DFT results

r²SCAN gives Co$_{4}$Fe$_{3}$Cr (Fmm2) (remark: doubtful: it includes the strain energy of another functional's geometry) an energy of mixing from CrCo and FeCo in the Pmma structure of -21.53 meV/atom.
r²SCAN gives CrFeCo2 (C2/m) (remark: doubtful: it includes the strain energy of another functional's geometry) an energy of mixing from CrCo and FeCo in the Pmma structure of 125.7 meV/atom.